Simulation summary

Within G0W0@ωB97X-D3(BJ)//ωB97X-D3(BJ), gaseous Ti(OEt)4 (name: tetraethoxotitanium) (remark: not checked against measurements) is found to have an electron binding energy of occupied level 1, numbered downward from the highest with degenerate levels taken together of 9.7 eV, an electron binding energy of occupied level 2, numbered downward from the highest with degenerate levels taken together of 10.0 eV, an electron binding energy of occupied level 3, numbered downward from the highest with degenerate levels taken together of 10.5 eV, an electron binding energy of occupied level 4, numbered downward from the highest with degenerate levels taken together of 11.0 eV, an electron binding energy of occupied level 5, numbered downward from the highest with degenerate levels taken together of 13.2 eV and an electron binding energy of occupied level 6, numbered downward from the highest with degenerate levels taken together of 13.5 eV.
Within G0W0@ωB97X-D3(BJ)//ωB97X-D3(BJ), gaseous Sc(OH) (name: hydroxoscandium) (remark: not checked against measurements; spin-contaminated) is found to have an electron binding energy of occupied level 1, numbered downward from the highest with degenerate levels taken together of 6.2 eV, an electron binding energy of occupied level 2, numbered downward from the highest with degenerate levels taken together of 11.9 eV, an electron binding energy of occupied level 3, numbered downward from the highest with degenerate levels taken together of 16.5 eV, an electron binding energy of occupied level 4, numbered downward from the highest with degenerate levels taken together of 29.8 eV and an electron binding energy of occupied level 5, numbered downward from the highest with degenerate levels taken together of 39.5 eV.
Within G0W0@ωB97X-D3(BJ)//ωB97X-D3(BJ), gaseous GaMe(OtBu) (name: (tert-butoxo)(methyl)gallium) (remark: not checked against measurements) is found to have an electron binding energy of occupied level 1, numbered downward from the highest with degenerate levels taken together of 7.5 eV, an electron binding energy of occupied level 2, numbered downward from the highest with degenerate levels taken together of 9.9 eV, an electron binding energy of occupied level 3, numbered downward from the highest with degenerate levels taken together of 10.5 eV, an electron binding energy of occupied level 4, numbered downward from the highest with degenerate levels taken together of 11.3 eV, an electron binding energy of occupied level 5, numbered downward from the highest with degenerate levels taken together of 11.9 eV and an electron binding energy of occupied level 6, numbered downward from the highest with degenerate levels taken together of 12.3 eV.